Computed values

crystal & symmetry & case & functional & remark & ionization potential [eV] \\
\hline
monoclinic Na2Tl3Br5 & C2/m & (100)-oriented surface, 12.7 Å film & HSE06 & - & 6.29 \\
monoclinic TaWReS6 & Cm & two-dimensional crystal, 3 layers & vdW-DF2 & doubtful & 5.62 \\